{"formula": "otherwise hydrogen-terminated Si(001) 2x1 surface", "case": "reaction Ga(C2H5)3(g) → Ga(C2H5)2* + C2H5* (dissociative adsorption) at the two atoms of one dimer (bare Si and bare Si), surface supercell of 2.36 nm²", "xc": "RPBE//r²SCAN+rVV10", "remark": "not checked against measurements", "adsorption energy of the reactant before it reacts (negative values mean binding) [eV]": 0.02, "reaction energy from separated reactants to product [eV]": -1.80}
{"formula": "low-cristobalite SiO₂(101) carrying 4.9 single silanol (≡Si–OH) sites per nm²", "case": "etch step (*O)3Si(SH) + H2O(g) → (*O)2Si(OH)(SH) + *OH (H2O breaking the Si-O back bond), in-plane cell area of 1.63 nm²", "xc": "r²SCAN+rVV10", "remark": "not checked against measurements", "ΔE_ads prior to reaction (< 0 when bound) [eV]": -0.60, "product energy relative to the separated reactants [eV]": 0.82, "energy of reaction from isolated reactants to product at the most favorable site sampled [eV]": -0.17}